DFT results

We ran r2SCAN meta-GGA on the lithium thallium molybdenum oxide LiTl<sub>3</sub>Mo<sub>2</sub>O<sub>8</sub> (P6<sub>3</sub>mc, hexagonal) and found that its E_above_hull is 0.0 meV atom⁻¹, its cohesive energy E<sub>c</sub> is 4.83 eV per atom, its density ρ is 6.33 g/cm^3 and its formation enthalpy with spin-orbit coupling is -1.803 eV per atom.
We ran r2SCAN+U on LiMn(CO<sub>3</sub>)(SO<sub>4</sub>) (P2<sub>1</sub>, monoclinic) and found that its 3d orbital population per Mn atom (occupied states) is 4.9, its mean energy of the filled manganese 3d states measured from the valence band edge is -3.14 eV, its 2p orbital population per C atom (occupied states) is 1.4, its mean energy of the filled carbon 2p states measured from the valence band edge is -5.91 eV, its 3p orbital population per S atom (occupied states) is 1.2 and its mean energy of the filled sulfur 3p states measured from the valence band edge is -6.83 eV.
We ran r2SCAN meta-GGA on the Sc-Pd-Ga compound Sc<sub>2</sub>PdGa<sub>3</sub> (Fmmm, orthorhombic) and found that its real relative permittivity (n² − k²) at 633 nm is -2.0 and its imaginary part of the dielectric function at 633 nm is 19.
We ran r2SCAN meta-GGA on the Sc-Hf-Co-Al compound ScHfCo<sub>2</sub>Al<sub>4</sub> (Amm2, orthorhombic) and found that its nearest-neighbour Co–Al distance is 2.41 Å, its nearest-neighbour Hf–Co distance is 2.58 Å and its nearest-neighbour Sc–Co distance is 2.58 Å.
We ran r2SCAN+U on the thallium copper fluoride Tl<sub>3</sub>Cu<sub>2</sub>F<sub>7</sub> (I4/mmm, tetragonal) and found that its 2p orbital population per F atom (occupied states) is 5.7 and its mean energy of the filled fluorine 2p states measured from the valence band edge is -3.22 eV.
When the lanthanum tungsten nitride La<sub>4</sub>W<sub>3</sub>N<sub>10</sub> (I4/mmm, tetragonal) is calculated with r2SCAN meta-GGA, the imaginary dielectric function ε<sub>2</sub> (interband only) at 3 eV is 13 and the imaginary dielectric function ε<sub>2</sub> (interband only) at 5 eV is 6.6.
We ran r2SCAN+rVV10 on the strontium silver zirconium chloride SrAg<sub>2</sub>ZrCl<sub>8</sub> (P-1, triclinic) and found that its E_above_hull is 54 meV atom⁻¹, its cohesive energy E<sub>c</sub> is 3.87 eV per atom and its density ρ is 3.60 g/cm^3.
When Hf4C2AsSe (P-6m2) is calculated with r2SCAN meta-GGA, the ΔE<sub>f</sub> is -1.21 eV per atom.
When ordered Zn<sub>2</sub>Ga<sub>0.5</sub>Al<sub>0.5</sub> (F-43m, cubic) is calculated with r2SCAN meta-GGA, the computed E<sub>g</sub> is 0.00 eV.
When the Th-Cd-Pb compound Th<sub>2</sub>Cd<sub>3</sub>Pb<sub>3</sub> (Pmmm, orthorhombic) is calculated with r2SCAN meta-GGA, the distance between nearest cadmium atoms is 3.23 Å, the nearest-neighbour Cd–Pb distance is 3.29 Å and the nearest-neighbour Th–Pb distance is 3.30 Å.
When the Zr-Rh-Ga compound ZrRhGa (Pnma, orthorhombic) is calculated with r2SCAN meta-GGA, the volume-normalized absorption cross section of a small nanosphere in water (400–700 nm) is 13 μm²/μm³ and the volume-normalized absorption cross section of a small nanosphere in water (700–1350 nm) is 4.5 μm²/μm³.
We ran r2SCAN meta-GGA on HfNb2As (Cmcm) (remark: metallic, and in good metals electrons carry most of the heat) and found that its Pugh's ratio B/G is 1.95, its speed of sound (longitudinal) is 5.36 km s⁻¹, its v<sub>t</sub> is 2.96 km s⁻¹, its average speed of sound is 3.29 km s⁻¹, its Θ<sub>D</sub> is 372 K and its minimum lattice thermal conductivity is 0.90 W/(m·K).
When the francium indium bromide Fr<sub>2</sub>InBr<sub>5</sub> (I4mm, tetragonal) is calculated with r2SCAN+rVV10, the mean atoms-in-molecules (AIM) basin volume for Fr is 43.8 Å3, the mean atoms-in-molecules (AIM) basin volume for In is 17.1 Å3 and the mean atoms-in-molecules (AIM) basin volume for Br is 40.1 Å3.
We ran r2SCAN+rVV10 on C<sub>11</sub>H<sub>8</sub>Fe<sub>2</sub>O<sub>7</sub>S<sub>2</sub> (P-1, triclinic) and found that its E_above_hull is 309 meV atom⁻¹, its cohesive energy E<sub>c</sub> is 5.07 eV per atom and its density ρ is 1.98 g/cm^3.
We ran r2SCAN+rVV10 on the potassium barium phosphide KBa<sub>2</sub>P<sub>5</sub> (Cmc2<sub>1</sub>, orthorhombic) and found that its mean atoms-in-molecules (AIM) basin volume for K is 21.7 Å3, its mean atoms-in-molecules (AIM) basin volume for Ba is 27.2 Å3 and its mean atoms-in-molecules (AIM) basin volume for P is 27.9 Å3.
We ran r2SCAN meta-GGA on the Mg-Cr-Rh-In compound MgCrRh<sub>4</sub>In<sub>2</sub> (P4/mmm, tetragonal) and found that its 3d orbital population per Cr atom (occupied states) is 4.7, its centre of gravity of the occupied Cr 3d states with respect to the Fermi energy is -2.03 eV, its 4d orbital population per Rh atom (occupied states) is 8.5, its centre of gravity of the occupied Rh 4d states with respect to the Fermi energy is -2.41 eV, its 5s orbital population per In atom (occupied states) is 1.2 and its centre of gravity of the occupied In 5s states with respect to the Fermi energy is -6.48 eV.